DFT results

crystal; space group; functional; average volume per atom [Å3/atom]
Zr₅CuSn₃; P6₃/mcm; r2SCAN+rVV10+SOC; 20.9
CoAgSn₂; Pmn2₁; DFT (PBEsol); 18.4
TiCo2Be; Fm-3m; DFT (PBE); 10.9
AlBP₂; P4̄m2; LAK; 16.1